First-principles data

ScNiPt2 (No. 139) / r2SCAN / ratio of absorption cross-section to particle volume for a small sphere suspended in water at wavelengths of 400 to 700 nm: 12 μm²/μm³ / ratio of absorption cross-section to particle volume for a small sphere suspended in water at wavelengths of 700 to 1350 nm: 4.5 μm²/μm³